GFN1-xTB (tight binding) run on GaAlAs2 (P3m1), +1.2% uniaxial strain along [0001] finished: atomic volume = 23.0 A^3/atom
DFT-HSE06 run on macedonite (PbTiO3) finished: computed minimum direct band gap = 3.701 eV